Task: estimate the PET-OMAD-S (machine-learned potential) result for an ordered Cd₀.₄Hg₀.₄Zn₀.₂Te(112̄0) slab in R3m (6.9 Å film).
Answer: surface energy per unit area 0.2 J m⁻²

Q: What does DFT (PBE) give for MgZn4S5 in I-4?
A: The hole effective mass mh* harmonically averaged over directions is 0.428 m_0.

Task: estimate the PET-MAD-S 1.6 (machine-learned potential) result for an ordered Sc₀.₆In₀.₄N(0 1 0) slab in Immm (6.8 Å film).
Answer: surface energy per unit area 1.2 J m⁻²

Q: What does DFT-LDA give for HfTiZr2O8 in P1?
A: The mixing energy relative to HfZrO₄ and TiZrO₄ in the P21 structure is 2.732 meV per atom.